Calculated properties

HSE06 gives zinc platinum oxide (ZnPtO3) in R-3 a computed smallest direct gap of 3.46 eV. r2SCAN, without spin-orbit coupling, at 300 K predicts that barium gallium oxide (BaGa4O7) in P6_3/m has an electron density-of-states effective mass of 0.32 m_0 and a density of states effective mass of holes mdh of 9.75 m_0. r2SCAN gives the Na-La-Pd compound NaLa4Pd15 in R3m a density of 9.56 g cm⁻³, an energy above the lowest-energy combination of other phases of 16 meV per atom, an atomization energy per atom of 4.60 eV/atom and a density of states at the Fermi level of 0.45 per eV per atom. r2SCAN predicts that the Th-Fe-Al compound ThFeAl in P-62m has an average volume per atom of 20.0 Å3/atom.